Formula; Space group; System; Theory; Remark; Result
RbCO; No. 139; -; r²SCAN; -; net spin moment 0.00 μ_B/atom
Na₃Ca₃AlP₄; No. 186; Ni_Al; r²SCAN, against HSE06's band edges; -; "donor level below the CBM 1.60 eV; acceptor ionisation energy (EA − EV) 1.07 eV; depth of the defect's deepest level from the nearer band edge 0.84 eV"
Ta₃Hg₂N; No. 213; -; r²SCAN; -; "modulus of rigidity 100 GPa; Young's modulus E 260 GPa"
GdMoO₅; No. 14; -; r²SCAN; -; volume 14.9 Å³/atom
Mn₉Co₇; No. 221; -; r²SCAN; -; formation enthalpy -0.15 eV/atom
BaMnCuAs₂; No. 119; -; r²SCAN; -; "largest atom-resolved magnetic moment 3.83 μB; magnetization 0.42 T; magnitude of the spin polarisation of the Fermi-level density of states 100 %; energy of the lowest non-ferromagnetic order relative to the ferromagnetic state 81 meV per magnetic atom"
jacobsite (MnFe₂O₄); -; (310)-oriented surface; r²SCAN+U; -; surface energy σ 1.44 J m-2
MoGeAs; C2/m; (20-1) surface; r²SCAN; -; "H adsorption energy (r2SCAN) -0.37 eV; N adsorption energy (r2SCAN) 0.13 eV; E_ads(H) − E_ads(N) (r2SCAN) -0.501 eV"
Hf₃Se; No. 63; (112)-oriented surface; r²SCAN+rVV10; -; electron work function 3.83 eV
TiMn₂Al₅; No. 123; -; r²SCAN; -; formation enthalpy -0.26 eV/atom
Ca2ZnP2; Cmc21; -; r²SCAN; -; volume 21.9 Å³/atom
Lu₂Co₂Al; No. 71; -; r²SCAN; -; "elongation of the Wulff polyhedron 1.01; flatness of the equilibrium crystal shape 1.19; surface energy weighted by Wulff facet area fractions 1.55 J m-2; formation energy of a 5-nanometer particle -0.124 eV/atom; Wadell sphericity of the Wulff polyhedron 0.95"
La₃Mg₂Ag₃In; No. 38; -; r²SCAN; -; formation enthalpy -0.36 eV/atom
Al4Si; I4/m; interstitial H; r²SCAN; in a cell of 10 atoms; "binding energy Eb of one inserted H atom -0.80 eV; excess volume of the cell with one added H atom over the pristine cell 5.9 Å³"
HfTa₃C₄; No. 13; -; r²SCAN; -; formation enthalpy -0.81 eV/atom
Ca4Au3Ga; Pmm2; (001) surface; the study of adsorption in HSE06+D4 (starting from r²SCAN's structures); -; HSE06-D4 adsorption energy of CO -0.91 eV